Calculated properties

compound; symmetry; case; theory; remark; result
Zr4AgAu3Zn8; No. 44; -; HSEsol; -; density of states within about 0.4 eV of the Fermi level 0.379 states/eV per atom
Ti2NbCo6Pt3; Pm; -; HSE12s; -; density of states within about 0.4 eV of the Fermi level 0.322 states/eV per atom
MoAl5; No. 182; Li on the Al site (Li_Al) (site 2 of 3), 2.5% Li doping; AM05; -; density of states within about 0.4 eV of the Fermi level 0.238 states/eV per atom
Hf4CrN5; No. 166; neutral Cr vacancy (V_Cr), 40-site supercell; PBEsol; -; "density of states within about 0.4 eV of the Fermi level 0.282 states/eV per atom; spin polarisation near the Fermi level -13.76 %; largest spin moment on one atom 1.711 μB"
Nb4MoS10; R3m; neutral S vacancy (site 1 of 10), 45-atom cell; r2SCAN-L; -; density of states within about 0.4 eV of the Fermi level 0.554 states/eV per atom
La2PtZn3Ga4; P-4m2; neutral Pt vacancy, 40-atom cell; HSEsol; -; density of states within about 0.4 eV of the Fermi level 0.349 states/eV per atom
La3Ru; No. 62; Os on the Ru site (Os_Ru), 1 out of 8; optB86b-vdW; -; density of states within about 0.4 eV of the Fermi level 1.176 states/eV per atom
B1 cadmium(II) oxide; -; -; LDA; -; density of states within about 0.4 eV of the Fermi level 0.269 states/eV per atom
La2PtSi2; No. 12; neutral Si vacancy (V_Si) (9-fold site), 30-site supercell; BEEF-vdW; -; density of states within about 0.4 eV of the Fermi level 0.743 states/eV per atom
CaIrSn; P31m; -; HSE06; -; density of states within about 0.4 eV of the Fermi level 0.363 states/eV per atom
L10 NiPt; -; vanadium on the Pt site, 1 out of 16; r2SCAN; doubtful; "density of states within about 0.4 eV of the Fermi level 1.009 states/eV per atom; spin polarisation near the Fermi level -57.66 %; net spin moment of the cell 16.51 μB; largest spin moment on one atom 1.540 μB"
SrPdIn4; No. 11; Au on the Pd site (Au_Pd), 1 out of 4; PBEsol; -; density of states within about 0.4 eV of the Fermi level 0.367 states/eV per atom